Calculated properties

DFT-HSE06 predicts that ScPdCuSn (F-43m) has an elastic constant C44 of 69.70 GPa and a Poisson's ratio (Hill average) of 0.366. DFT-PBEsol predicts that ScZnAsO (R-3m) has a shear modulus (Hill average) of 52.09 GPa, a Young's modulus (Hill average) of 133.5 GPa, an elastic constant C11 of 162.1 GPa, an elastic constant C12 of 71.63 GPa, an elastic constant C13 of 64.46 GPa and an elastic constant C33 of 194.9 GPa. EAM (force field) gives γ′-TaCo3 ((111) in-plane biaxial strain of +2.4%) an energy relative to the unstrained cell of 16.80 meV/atom and a mean in-plane stress, positive in tension of 8.688 GPa. DFT-PBEsol predicts that ordered KMg0.5Cd0.5As (P-4m2) (remark: doubtful) has a static permittivity of 16. DFT-r2SCAN gives SnGe2S6 (C2/c) a volume of 25 Å³ per atom. r2SCAN+D3(BJ) predicts that ZrSnSSe3 (Cm) has a lattice constant a of 6.537 Å, a lattice constant b of 3.775 Å, a lattice constant c of 12.27 Å, a density of 5.255 g/cm³, a mean distance to the nearest neighbour of 2.655 Å and a β of the conventional cell of 90.00 °. MACE-MPA-0 (machine-learned potential) predicts that Y3Pt2CuAl3 (P-62m) has a bulk modulus of 93 GPa. HISS gives In2Al5As4Bi3 (R3m) (-0.8% [1-100] uniaxial strain) an energy relative to the unstrained cell of 0.525 meV/atom and a uniaxial stress, positive in tension of -0.776 GPa.